r²SCAN predicts that Mo9W10Hf2C21 in P-62m (distant pair) has a minimum Hf–Hf separation of 5.665 Å.